amorphous phase of In-Ga-Zn-O with 3:2:1 cation stoichiometry, In atom (bonded to 6 O; 2.97 Å from the defect) at interstitial H (charge -1; as a hydroxyl; nearest metals Zn at 2.4 Å, Ga at 2.4 Å, Ga at 2.5 Å, Ga at 2.7 Å and In at 2.9 Å) / r2SCAN meta-GGA (remark: not checked against measurements; a learned potential made the glass; metals trap two of the electrons, and in HSE06 such forms are almost never as stable as charge +1; includes a lasting rearrangement of the glass; without the cell's charged background, about 0.2 eV higher per unit of positive charge; with the core hole its sign may differ) / initial-state ΔBE(In 1s) vs. the In mean in the defect-free film: -0.18 eV / defect-induced initial-state shift in the In 1s binding energy of the same atom: 0.04 eV
amorphous In-Ga mixed oxide with a molar In-to-Ga ratio of 1:1, In atom (bonded to 4 O; 3.42 Å from the defect) at an O vacancy holding one H (charge +1; as H on metal; the missing O was bonded to 1 In and 2 Ga; nearest metals Ga at 1.9 Å, In at 2.3 Å, Ga at 2.8 Å, In at 3.5 Å and In at 3.6 Å) / r2SCAN meta-GGA (remark: not checked against measurements; a learned potential made the glass; without the cell's charged background, about 0.2 eV higher per unit of positive charge; with the core hole its sign may differ) / initial-state ΔBE(In 1s) vs. the In mean in the defect-free film: 0.15 eV / defect-induced initial-state shift in the In 1s binding energy of the same atom: 0.09 eV
amorphous phase of In-Ga-Zn-O with 2:1:3 cation stoichiometry, In atom (neighbours O at 2.07, 2.14, 2.14, 2.20, 2.23 and 2.62 Å; nearest metal Zn at 2.86 Å; 2.53 Å from the defect) at interstitial H (charge +1; as a hydroxyl; nearest metals Zn at 2.4 Å, In at 2.5 Å, Zn at 2.7 Å, In at 2.7 Å and Ga at 3.0 Å) / r2SCAN meta-GGA (remark: not checked against measurements; a learned potential made the glass; includes a lasting rearrangement of the glass; without the cell's charged background, about 0.2 eV higher per unit of positive charge; with the core hole its sign may differ) / initial-state ΔBE(In 1s) vs. the In mean in the defect-free film: 0.18 eV / defect-induced initial-state shift in the In 1s binding energy of the same atom: 0.23 eV
amorphous In2O3, In atom (bonded to 6 O; 2.58 Å from the defect) at interstitial H (charge -1; as a hydroxyl; nearest metals In at 2.5 Å, In at 2.6 Å, In at 2.7 Å, In at 2.8 Å and In at 2.9 Å) / r2SCAN meta-GGA (remark: not checked against measurements; a learned potential made the glass; it may ionize in a larger cell; metals trap two of the electrons, and in HSE06 such forms are almost never as stable as charge +1; includes a lasting rearrangement of the glass; without the cell's charged background, about 0.2 eV higher per unit of positive charge; with the core hole its sign may differ) / initial-state ΔBE(In 1s) vs. the In mean in the defect-free film: 0.20 eV / defect-induced initial-state shift in the In 1s binding energy of the same atom: 0.17 eV
amorphous phase of In-Ga-Zn-O with 5:1:6 cation stoichiometry, In atom (bonded to 5 O and 1 H; to 6 O without the defect; 1.84 Å from the defect) at an O vacancy with one H 2.7 Å away (charge -1; as H on metal; the missing O was bonded to 1 In and 3 Zn; the metals nearest to the vacant site are Zn at 1.6 Å, Zn at 1.8 Å, In at 2.0 Å, Zn at 2.2 Å and Zn at 3.1 Å) / r2SCAN meta-GGA (remark: not checked against measurements; a learned potential made the glass; it may ionize in a larger cell; metals trap two of the electrons, and in HSE06 such forms are almost never as stable as charge +1; without the cell's charged background, about 0.2 eV higher per unit of positive charge; with the core hole its sign may differ) / initial-state ΔBE(In 1s) vs. the In mean in the defect-free film: -0.15 eV / defect-induced initial-state shift in the In 1s binding energy of the same atom: 0.26 eV
InGaZnO4 in a low-density amorphous state at 5.24 g/cm³, In atom (bonded to 6 O; 3.45 Å from the defect) at an O vacancy with one H 2.5 Å away (charge -1; as H on metal; the missing O was bonded to 2 In and 2 Zn; the metals nearest to the vacant site are In at 1.7 Å, Zn at 1.8 Å, In at 2.1 Å, Zn at 2.3 Å and Ga at 3.4 Å) / r2SCAN meta-GGA (remark: not checked against measurements; a learned potential made the glass; it may ionize in a larger cell; metals trap two of the electrons, and in HSE06 such forms are almost never as stable as charge +1; without the cell's charged background, about 0.2 eV higher per unit of positive charge; with the core hole its sign may differ) / initial-state ΔBE(In 1s) vs. the In mean in the defect-free film: 0.05 eV / defect-induced initial-state shift in the In 1s binding energy of the same atom: 0.04 eV
amorphous In-Zn mixed oxide with a molar In-to-Zn ratio of 1:5, In atom (bonded to 5 O and 1 H; to 6 O without the defect; 2.00 Å from the defect) at an O vacancy holding one H (charge +1; as H on metal; the missing O was bonded to 2 In and 1 Zn; nearest metals Zn at 2.0 Å, In at 2.1 Å, In at 2.5 Å, Zn at 2.8 Å and Zn at 3.2 Å) / r2SCAN meta-GGA (remark: not checked against measurements; a learned potential made the glass; without the cell's charged background, about 0.2 eV higher per unit of positive charge; with the core hole its sign may differ) / initial-state ΔBE(In 1s) vs. the In mean in the defect-free film: 0.50 eV / defect-induced initial-state shift in the In 1s binding energy of the same atom: 0.49 eV
amorphous phase of In-Ga-Zn-O with 2:3:1 cation stoichiometry, In atom (with a share of the trapped electrons; neighbours O at 2.09, 2.27, 2.30, 2.46 and 2.50 Å; nearest metal In at 2.85 Å; 2.3 Å from the defect) at an O vacancy (charge 0; the missing O was bonded to 3 In and 1 Ga; nearest metals In at 1.7 Å, In at 2.3 Å, Ga at 2.5 Å, Ga at 2.8 Å and In at 2.8 Å) / r2SCAN meta-GGA (remark: not checked against measurements; a learned potential made the glass; with the core hole its sign may differ) / initial-state ΔBE(In 1s) vs. the In mean in the defect-free film: 0.22 eV / defect-induced initial-state shift in the In 1s binding energy of the same atom: 0.11 eV
amorphous In-Zn mixed oxide with a molar In-to-Zn ratio of 1:2, In atom (bonded to 5 O; to 6 O without the defect; 2.19 Å from the defect) at an O vacancy (charge +2; the missing O was bonded to 3 In and 1 Zn; nearest metals In at 2.2 Å, Zn at 2.2 Å, In at 2.5 Å, In at 2.5 Å and Zn at 3.2 Å) / r2SCAN meta-GGA (remark: not checked against measurements; a learned potential made the glass; includes a lasting rearrangement of the glass; without the cell's charged background, about 0.2 eV higher per unit of positive charge; with the core hole its sign may differ) / initial-state ΔBE(In 1s) vs. the In mean in the defect-free film: 0.36 eV / defect-induced initial-state shift in the In 1s binding energy of the same atom: 0.50 eV
amorphous phase of In-Ga-Zn-O with 4:1:1 cation stoichiometry, In atom (with a share of the trapped electrons; neighbours O at 2.08, 2.18, 2.21 and 2.23 Å; nearest metal In at 2.99 Å; 1.88 Å from the defect) at an O vacancy with one H 4.0 Å away (charge -1; as H on metal; the missing O was bonded to 4 In; the metals nearest to the vacant site are In at 1.7 Å, In at 1.9 Å, In at 2.0 Å, Zn at 3.7 Å and Ga at 3.8 Å) / r2SCAN meta-GGA (remark: not checked against measurements; a learned potential made the glass; metals trap two of the electrons, and in HSE06 such forms are almost never as stable as charge +1; without the cell's charged background, about 0.2 eV higher per unit of positive charge; with the core hole its sign may differ) / initial-state ΔBE(In 1s) vs. the In mean in the defect-free film: 0.55 eV / defect-induced initial-state shift in the In 1s binding energy of the same atom: 0.35 eV
amorphous phase of In-Ga-Zn-O with 2:1:1 cation stoichiometry, In atom (bonded to 5 O; 3.11 Å from the defect) at an O vacancy holding one H (charge +1; as H on metal; the missing O was bonded to 3 In; nearest metals In at 1.9 Å, In at 2.1 Å, In at 2.3 Å, In at 3.1 Å and Ga at 3.3 Å) / r2SCAN meta-GGA (remark: not checked against measurements; a learned potential made the glass; without the cell's charged background, about 0.2 eV higher per unit of positive charge; with the core hole its sign may differ) / initial-state ΔBE(In 1s) vs. the In mean in the defect-free film: 0.37 eV / defect-induced initial-state shift in the In 1s binding energy of the same atom: 0.34 eV
amorphous In-Zn mixed oxide with a molar In-to-Zn ratio of 5:1, In atom (bonded to 5 O; 2.65 Å from the defect) at interstitial H (charge -1; as a hydroxyl; nearest metals Zn at 2.2 Å, In at 2.4 Å, In at 2.5 Å, In at 2.7 Å and In at 3.1 Å) / r2SCAN meta-GGA (remark: not checked against measurements; a learned potential made the glass; the structure isn't a minimum in HSE06; it may ionize in a larger cell; metals trap two of the electrons, and in HSE06 such forms are almost never as stable as charge +1; includes a lasting rearrangement of the glass; without the cell's charged background, about 0.2 eV higher per unit of positive charge; with the core hole its sign may differ) / initial-state ΔBE(In 1s) vs. the In mean in the defect-free film: 0.39 eV / defect-induced initial-state shift in the In 1s binding energy of the same atom: 0.53 eV
amorphous In-Zn mixed oxide with a molar In-to-Zn ratio of 2:1, In atom (neighbours O at 2.10, 2.12, 2.15, 2.29 and 2.58 Å; H at 1.99 Å; nearest metal In at 3.25 Å; 1.99 Å from the defect) at interstitial H (charge -1; as H on metal; nearest metals In at 2.0 Å, In at 2.1 Å, In at 2.8 Å, In at 3.0 Å and Zn at 3.0 Å) / r2SCAN meta-GGA (remark: not checked against measurements; a learned potential made the glass; usually not the lowest form at this charge; includes a lasting rearrangement of the glass; without the cell's charged background, about 0.2 eV higher per unit of positive charge; with the core hole its sign may differ) / initial-state ΔBE(In 1s) vs. the In mean in the defect-free film: 0.16 eV / defect-induced initial-state shift in the In 1s binding energy of the same atom: 0.23 eV
amorphous phase of In-Ga-Zn-O with 1:1:4 cation stoichiometry, In atom (bonded to 6 O; 3.54 Å from the defect) at an O vacancy with one H 3.6 Å away (charge -1; as H on metal; the missing O was bonded to 2 In and 2 Zn; the metals nearest to the vacant site are In at 1.8 Å, In at 2.1 Å, Zn at 2.3 Å, Zn at 2.4 Å and In at 3.5 Å) / r2SCAN meta-GGA (remark: not checked against measurements; a learned potential made the glass; it may ionize in a larger cell; metals trap two of the electrons, and in HSE06 such forms are almost never as stable as charge +1; without the cell's charged background, about 0.2 eV higher per unit of positive charge; with the core hole its sign may differ) / initial-state ΔBE(In 1s) vs. the In mean in the defect-free film: -0.30 eV / defect-induced initial-state shift in the In 1s binding energy of the same atom: -0.11 eV
amorphous In-Ga-Zn oxide (In:Ga:Zn = 1:4:1), In atom (with a share of the trapped electrons; neighbours O at 2.21, 2.22, 2.24 and 2.29 Å; nearest metal Ga at 2.71 Å; 1.19 Å from the defect) at an O vacancy (charge 0; the missing O was bonded to 1 In and 2 Ga; nearest metals In at 1.2 Å, Ga at 1.6 Å, Ga at 3.2 Å, Ga at 3.3 Å and Ga at 3.4 Å) / r2SCAN meta-GGA (remark: not checked against measurements; a learned potential made the glass; includes a lasting rearrangement of the glass; with the core hole its sign may differ) / initial-state ΔBE(In 1s) vs. the In mean in the defect-free film: 0.13 eV / defect-induced initial-state shift in the In 1s binding energy of the same atom: 0.09 eV
amorphous In-Ga mixed oxide with a molar In-to-Ga ratio of 3:1, In atom (bonded to 6 O; 3.12 Å from the defect) at interstitial H (charge -1; as H on metal; nearest metals In at 1.8 Å, In at 2.0 Å, Ga at 2.9 Å, In at 3.1 Å and In at 3.3 Å) / r2SCAN meta-GGA (remark: not checked against measurements; a learned potential made the glass; usually not the lowest form at this charge; without the cell's charged background, about 0.2 eV higher per unit of positive charge; with the core hole its sign may differ) / initial-state ΔBE(In 1s) vs. the In mean in the defect-free film: -0.13 eV / defect-induced initial-state shift in the In 1s binding energy of the same atom: -0.30 eV
amorphous In-Ga-Zn oxide (In:Ga:Zn = 10:1:1), In atom (bonded to 5 O; to 6 O without the defect; 2.90 Å from the defect) at an O vacancy holding one H (charge +1; as H on metal; the missing O was bonded to 4 In; nearest metals In at 2.1 Å, In at 2.1 Å, In at 2.5 Å, In at 2.9 Å and Zn at 3.7 Å) / r2SCAN meta-GGA (remark: not checked against measurements; a learned potential made the glass; without the cell's charged background, about 0.2 eV higher per unit of positive charge; with the core hole its sign may differ) / initial-state ΔBE(In 1s) vs. the In mean in the defect-free film: 0.14 eV / defect-induced initial-state shift in the In 1s binding energy of the same atom: -0.26 eV
amorphous In-Zn mixed oxide with a molar In-to-Zn ratio of 1:1, In atom (bonded to 5 O; 2.67 Å from the defect) at interstitial H (charge -1; as H on metal; nearest metals In at 1.8 Å, In at 2.7 Å, Zn at 2.9 Å, In at 2.9 Å and Zn at 3.5 Å) / r2SCAN meta-GGA (remark: not checked against measurements; a learned potential made the glass; the structure isn't a minimum in HSE06; usually not the lowest form at this charge; without the cell's charged background, about 0.2 eV higher per unit of positive charge; with the core hole its sign may differ) / initial-state ΔBE(In 1s) vs. the In mean in the defect-free film: 0.53 eV / defect-induced initial-state shift in the In 1s binding energy of the same atom: 0.05 eV
amorphous In-Ga oxide (In:Ga = 1:2), In atom (with a share of the trapped electrons; neighbours O at 2.20, 2.26, 2.35, 2.48 and 2.64 Å; nearest metal In at 3.08 Å; 2.53 Å from the defect) at interstitial H (charge -1; as a hydroxyl; nearest metals Ga at 2.3 Å, Ga at 2.5 Å, In at 2.5 Å, Ga at 2.9 Å and In at 3.0 Å) / r2SCAN meta-GGA (remark: not checked against measurements; a learned potential made the glass; metals trap two of the electrons, and in HSE06 such forms are almost never as stable as charge +1; includes a lasting rearrangement of the glass; without the cell's charged background, about 0.2 eV higher per unit of positive charge; with the core hole its sign may differ) / initial-state ΔBE(In 1s) vs. the In mean in the defect-free film: 0.34 eV / defect-induced initial-state shift in the In 1s binding energy of the same atom: 0.33 eV
amorphous In-Ga mixed oxide with a molar In-to-Ga ratio of 2:1, In atom (bonded to 5 O; to 6 O without the defect; 2.36 Å from the defect) at interstitial H (charge -1; as a hydroxyl; nearest metals In at 2.4 Å, Ga at 2.4 Å, In at 2.6 Å, In at 2.6 Å and In at 3.1 Å) / r2SCAN meta-GGA (remark: not checked against measurements; a learned potential made the glass; metals trap two of the electrons, and in HSE06 such forms are almost never as stable as charge +1; includes a lasting rearrangement of the glass; without the cell's charged background, about 0.2 eV higher per unit of positive charge; with the core hole its sign may differ) / initial-state ΔBE(In 1s) vs. the In mean in the defect-free film: 0.42 eV / defect-induced initial-state shift in the In 1s binding energy of the same atom: 0.36 eV
amorphous phase of In-Ga-Zn-O with 3:1:2 cation stoichiometry, In atom (bonded to 6 O; 3.95 Å from the defect) at interstitial H (charge -1; as a hydroxyl; nearest metals In at 2.5 Å, In at 2.6 Å, Zn at 2.6 Å, Zn at 2.7 Å and Zn at 2.7 Å) / r2SCAN meta-GGA (remark: not checked against measurements; a learned potential made the glass; metals trap two of the electrons, and in HSE06 such forms are almost never as stable as charge +1; includes a lasting rearrangement of the glass; without the cell's charged background, about 0.2 eV higher per unit of positive charge; with the core hole its sign may differ) / initial-state ΔBE(In 1s) vs. the In mean in the defect-free film: -0.33 eV / defect-induced initial-state shift in the In 1s binding energy of the same atom: 0.10 eV
amorphous phase of In-Ga-Zn-O with 3:1:1 cation stoichiometry, In atom (bonded to 5 O; to 6 O without the defect; 2.94 Å from the defect) at an O vacancy holding two H (charge +2; as one H on metal and a hydroxyl; the missing O was bonded to 2 In and 1 Ga; nearest metals Ga at 1.7 Å, In at 2.3 Å, In at 2.9 Å, In at 3.3 Å and Zn at 3.4 Å) / r2SCAN meta-GGA (remark: not checked against measurements; a learned potential made the glass; includes a lasting rearrangement of the glass; without the cell's charged background, about 0.2 eV higher per unit of positive charge; with the core hole its sign may differ) / initial-state ΔBE(In 1s) vs. the In mean in the defect-free film: 0.55 eV / defect-induced initial-state shift in the In 1s binding energy of the same atom: 0.24 eV